First-principles data

| compound | space group | case | functional | result |
|---|---|---|---|---|
| Al6Ga2Fe(10-10) surface | P-62m | thickness t = 18.2 Å | PBEsol | D(E) averaged from about 0.2 eV below to about 0.2 eV above E_F 0.340 states/eV per atom; spin polarization ratio near the Fermi energy 4.89 %; largest atomic spin magnetic moment 0.599 Bohr magnetons |
| ZrTiNbN3 | C2/c | (010) surface, 14.0 Å film | SevenNet-0 (machine-learned potential) | surface energy σ 2.1 J/m2 |
| ordered Cd0.2Mg0.8O | I-4 | - | MACE-MPA-0 (machine-learned potential) | arithmetic mean of the Voigt and Reuss shear moduli 40.33 GPa; Young's modulus E in the Hill approximation 106.5 GPa; stiffness matrix element C11 140.2 GPa; stiffness matrix element C12 68.99 GPa; stiffness matrix element C13 84.81 GPa; stiffness matrix element C33 127.3 GPa |
| Ti3MnO8 | Cm | - | r²SCAN | formation energy per atom -3.0 eV per atom |